Simulation summary

## amorphous SiO2 with 4.1 OH per nm², reaction [C4H9O3P]H* + HfI4 → [C4H9O3P]HfI3* + HI at a full inhibitor layer of butylphosphonic acid (bound by BuPO3H2 + OH* → PC4H10O3* + H2O; 3.4 per nm²), less one molecule per cell,, 1.45 nm² cell, gas at 10 Pa
transition-state theory on ωB97M-V//r2SCAN+rVV10 results
remark: not checked against measurements; a chelated product may be lower; from a constrained structure, not a true saddle; one patch of a glass that a learned potential made; the products lie above the transition state; the slab has a lower form; with estimated vibrations
log10 of the net rate per site in s⁻¹, ignoring competing reactions (150 °C): 2.7
log10 of the net rate per site in s⁻¹, ignoring competing reactions (250 °C): 3.9
log10 of the net rate per site in s⁻¹, ignoring competing reactions (350 °C): 3.9

## vacuum-separated ZrO2 (-111) slab containing 5 cation layers and constructed from the monoclinic structure (space group P21/c), 2 O replaced by NH on each surface per 44 Å² cell
PBEsol on r2SCAN+rVV10 geometries results
remark: not checked against measurements; sensitive to the arrangement of H
magnitude of the difference between its faces' vacuum levels: 0.00 eV

## ligand-exchange pathway from GeH4 + SiH3N(CH3)2 to GeH3N(CH3)2 + SiH4 in the gas phase
r2SCAN-D4//ωB97X-D3(BJ) results
remark: not checked against measurements
activation enthalpy at 298 K (from separated reactants, singlet path): 127.8 kJ/mol

## gaseous La(SH)2, name: bis(sulfanyl)lanthanum
CCSD(T)//ωB97X-D3(BJ) results
remark: not checked against measurements
vertical ionization energy: 5.79 eV
adiabatic ionization energy: 5.63 eV
vertical electron affinity: 1.32 eV